We ran MACE-MPA-0+D3(BJ) (machine-learned potential) on InSb₃Se₃Te₃ in Cm and found that its lowest optical phonon at the zone centre (negative if imaginary) is 39.07 cm⁻¹.
We ran GGA-PBE on Ga4AlP5 in I-4 and found that its lowest optical phonon at the zone centre (negative if imaginary) is 112.0 cm⁻¹.
We ran MACE-MPA-0+D3(BJ) (machine-learned potential) on Bi₂Sb₄Te₉ in Cm and found that its lowest optical phonon at the zone centre (negative if imaginary) is 39.93 cm⁻¹.
When HfTiSi4 in Amm2 is calculated with PET-MAD-S 1.6 (machine-learned potential), the lowest optical phonon at the zone centre (negative if imaginary) is 149.2 cm⁻¹.